Simulation summary

formula  system  method  remark  lowest-formation-energy charge state across the whole amorphous InGaZnO$_{4}$ band gap [e]
V_O with 2 added H near the a-SiO$_{2}$/a-InGaZnO$_{4}$ interface  6.4 Å into the amorphous InGaZnO4 from interface 1  HSE  one site in one model; shallow levels aren't counted; the passivant doesn't stay bonded at the defect; includes a wider rearrangement of the stack; its depth differs with its charge  4
defect complex of an oxygen vacancy and an added fluorine atom near the a-Al$_{2}$O$_{3}$/a-InGaZnO$_{4}$ heterointerface  5.1 Å into the amorphous Al2O3 from interface 2  HISS  one site in one model; shallow levels aren't counted  1